First-principles data

We ran DFT-r2SCAN on hafnium in No. 194 (under (0001)[2-1-10] shear, all other stress components relaxed) and found that its volume change (at 1.4% shear strain) is 0.0 %, its volume change (at 3.5% shear strain) is 0.0 %, its volume change (at 7% shear strain) is 0.0 %, its volume change (at 10.5% shear strain) is -0.1 %, its volume change (at 14% shear strain) is -0.2 % and its volume change (at 17.5% shear strain) is -0.3 %.
We ran DFT-r2SCAN on zirconium nitride in No. 225 (under (110)[001] shear, all other stress components relaxed) and found that its volume change (at 1.4% shear strain) is 0.0 %, its volume change (at 3.5% shear strain) is 0.0 %, its volume change (at 7% shear strain) is 0.0 %, its volume change (at 10.5% shear strain) is 0.0 %, its volume change (at 14% shear strain) is 0.0 % and its volume change (at 17.5% shear strain) is 0.0 %.
When an ordered alloy with As substituting for 1 of 16 Ru atoms in ruthenium in No. 194 (Ru15As (P-6m2), uncharged cell, stretched in the [0001] direction with all other strains free to relax) is calculated with DFT-r2SCAN (remark: run without spin, though a magnetic state lies lower at the highest stress), the volume change (at 1% tensile strain) is 0.5 %, the volume change (at 2.5% tensile strain) is 1.2 %, the volume change (at 5% tensile strain) is 2.6 %, the volume change (at 7.5% tensile strain) is 4.2 %, the volume change (at 8.8% tensile strain) is 4.9 % and the volume change (at 10% tensile strain) is 5.7 %.
We ran DFT-r2SCAN on an ordered alloy with Ni substituting for 1 of 16 Cu atoms in copper in No. 225 (Cu15Ni (neutral, Im-3m), loaded in tension along [110] with the transverse and shear stresses relaxed) and found that its volume change (at 10% tensile strain) is 1.6 %.
We ran DFT-r2SCAN on ruthenium monosilicide in No. 221 (stretched along [100] with all other stress components relaxed to a constant 2 GPa hydrostatic tension, stress and strain in excess of their hydrostatic values) and found that its volume change (at 1% tensile strain) is 0.6 %, its volume change (at 2.5% tensile strain) is 1.4 %, its volume change (at 5% tensile strain) is 3.0 % and its volume change (at 7.5% tensile strain) is 4.2 %.
When SiO2 in P42/mnm (rutile-type structure, in tension along [001], other stresses relaxed) is calculated with DFT-r2SCAN (remark: past the first instability in r2SCAN), the volume change (at 32.5% tensile strain) is 17.8 %.
When aluminum arsenide in No. 216 (under (110)[1-10] shear, all other stress components relaxed) is calculated with DFT-r2SCAN, the volume change (at 21% shear strain) is -1.5 %, the volume change (at 24.5% shear strain) is -2.1 %, the volume change (at 28% shear strain) is -2.8 %, the volume change (at 31.5% shear strain) is -3.7 %, the volume change (at 35% shear strain) is -4.6 % and the volume change (at 38.5% shear strain) is -5.8 %.
When cadmium sulfide in No. 186 (wurtzite-type, stretched along [0001] with transverse and shear stresses relaxed to zero) is calculated with DFT-r2SCAN, the volume change (at 15% tensile strain) is 6.9 %, the volume change (at 16.9% tensile strain) is 8.6 %, the volume change (at 17.5% tensile strain) is 9.3 %, the volume change (at 18.1% tensile strain) is 10.1 %, the volume change (at 18.8% tensile strain) is 11.0 % and the volume change (at 20% tensile strain) is 13.3 %.
We ran DFT-r2SCAN on an ordered alloy with Hf on 1 of 16 W sites in W in Im-3m (neutral W15Hf cell of symmetry Pm-3m, in tension along [100], other stresses relaxed) and found that its volume change (at 15% tensile strain) is 5.5 %, its volume change (at 17.5% tensile strain) is 5.9 % and its volume change (at 20% tensile strain) is 6.1 %.
We ran DFT-r2SCAN on V in Im-3m (in tension along [111], other stresses relaxed) and found that its volume change (at 22.5% tensile strain) is 6.2 % and its volume change (at 25% tensile strain) is 7.5 %.
When zirconium carbide in No. 225 (under (110)[1-10] shear, all other stress components relaxed) is calculated with DFT-r2SCAN, the volume change (at 1.4% shear strain) is 0.0 %, the volume change (at 3.5% shear strain) is 0.2 %, the volume change (at 7% shear strain) is 0.7 % and the volume change (at 10.5% shear strain) is 1.5 %.
We ran DFT-PBEsol on cobalt in No. 194 (hydrostatic tensile loading) and found that its volume change (at 0.8% mean linear strain) is 2.4 %, its volume change (at 2% mean linear strain) is 6.1 %, its volume change (at 4% mean linear strain) is 12.5 % and its volume change (at 6% mean linear strain) is 19.1 %.
We ran DFT-r2SCAN on AlSb in F-43m (in tension along [100], other stresses relaxed) and found that its volume change (at 30% tensile strain) is 15.8 %, its volume change (at 32.5% tensile strain) is 15.8 %, its volume change (at 33.8% tensile strain) is 16.2 % and its volume change (at 35% tensile strain) is 14.7 %.
We ran DFT-r2SCAN on molybdenum disilicide in No. 180 (C40-type, sheared along [-12-10] on the (0001) plane, remaining stresses relaxed to zero) (remark: treated as a metal, though r2SCAN gives it a small gap) and found that its volume change (at 24.5% shear strain) is 3.8 %.
We ran DFT-r2SCAN on germanium nitride in No. 176 (β-Si3N4-type phase, (0001)[-12-10] slip system, shear with all other strains free to relax) and found that its volume change (at 1.4% shear strain) is 0.0 %, its volume change (at 3.5% shear strain) is 0.0 %, its volume change (at 7% shear strain) is -0.2 %, its volume change (at 10.5% shear strain) is -0.4 %, its volume change (at 14% shear strain) is -0.7 % and its volume change (at 17.5% shear strain) is -1.2 %.
We ran DFT-r2SCAN on CuAl2 in I4/mcm (C16 structure, in shear on (110) along [001], other stresses relaxed) (remark: the structure may change to another form before the highest stress; past the first instability in r2SCAN) and found that its volume change (at 38.5% shear strain) is 6.6 %.
When Pd2Al3 in No. 164 (Ni2Al3-type (D5₁₃), [2-1-10] uniaxial-stress tension) is calculated with DFT-r2SCAN, the volume change (at 1% tensile strain) is 0.5 %, the volume change (at 2.5% tensile strain) is 1.2 %, the volume change (at 5% tensile strain) is 2.6 %, the volume change (at 7.5% tensile strain) is 4.0 %, the volume change (at 10% tensile strain) is 5.7 % and the volume change (at 12.5% tensile strain) is 7.2 %.
We ran DFT-r2SCAN on Ni3Si in Pm-3m (L12 structure, in tension along [100], other stresses relaxed) (remark: run without spin, though a magnetic state lies lower at the highest stress) and found that its volume change (at 1% tensile strain) is 0.3 % and its volume change (at 2.5% tensile strain) is 0.9 %.
When gallium antimonide in No. 216 ((111)[11-2] shear superimposed on a constant hydrostatic tensile stress of 2 GPa, other stress components relaxed, stress and strain relative to the hydrostatic state) is calculated with DFT-r2SCAN, the volume change (at 42% shear strain) is -4.7 % and the volume change (at 45.5% shear strain) is -5.6 %.
When Nb in Im-3m (in shear on (112) along [11-1], other stresses relaxed) is calculated with DFT-r2SCAN (remark: the structure may change to another form before the highest stress), the volume change (at 8.8% shear strain) is 0.1 %, the volume change (at 10.5% shear strain) is 0.2 %, the volume change (at 14% shear strain) is 0.4 %, the volume change (at 17.5% shear strain) is 0.7 %, the volume change (at 21% shear strain) is 1.1 % and the volume change (at 24.5% shear strain) is 1.5 %.
We ran DFT-r2SCAN on titanium nitride in No. 225 (under (111)[11-2] shear, all other stress components relaxed) (remark: past the first instability in r2SCAN) and found that its volume change (at 17.5% shear strain) is 2.8 %, its volume change (at 21% shear strain) is 3.9 %, its volume change (at 24.5% shear strain) is 5.2 %, its volume change (at 28% shear strain) is 6.7 %, its volume change (at 31.5% shear strain) is 8.2 % and its volume change (at 35% shear strain) is 10.0 %.
When NbN in Fm-3m (in uniaxial strain normal to (111), lateral lattice held) is calculated with DFT-r2SCAN (remark: in r2SCAN the structure is unstable, or nearly so, even before it's strained), the volume change (at 36% tensile strain) is 36.0 %, the volume change (at 39% tensile strain) is 39.0 %, the volume change (at 42% tensile strain) is 42.0 %, the volume change (at 45% tensile strain) is 45.0 %, the volume change (at 48% tensile strain) is 48.0 % and the volume change (at 51% tensile strain) is 51.0 %.
We ran DFT-r2SCAN on an ordered alloy with Si substituting for 1 of 8 In atoms in indium phosphide in No. 216 (neutral In7SiP8 supercell, space group F-43m, (111)[11-2] shear, all other stress components relaxed) and found that its volume change (at 1.4% shear strain) is 0.0 %, its volume change (at 3.5% shear strain) is -0.1 %, its volume change (at 7% shear strain) is -0.4 %, its volume change (at 10.5% shear strain) is -0.8 %, its volume change (at 14% shear strain) is -1.3 % and its volume change (at 17.5% shear strain) is -1.9 %.
We ran DFT-r2SCAN on nickel disilicide in No. 225 (cubic fluorite, shear plane (001), shear direction [100], all other σ_ij = 0) and found that its volume change (at 19.2% shear strain) is 1.4 %, its volume change (at 20.1% shear strain) is 1.5 %, its volume change (at 21% shear strain) is 1.6 %, its volume change (at 24.5% shear strain) is 2.0 %, its volume change (at 28% shear strain) is 2.3 % and its volume change (at 31.5% shear strain) is 2.5 %.
When TiAl3 in I4/mmm (D022 structure, in shear on (001) along [010], other stresses relaxed) is calculated with DFT-r2SCAN, the volume change (at 1.4% shear strain) is 0.0 %, the volume change (at 3.5% shear strain) is 0.1 %, the volume change (at 7% shear strain) is 0.5 %, the volume change (at 10.5% shear strain) is 1.1 %, the volume change (at 14% shear strain) is 1.8 % and the volume change (at 17.5% shear strain) is 2.8 %.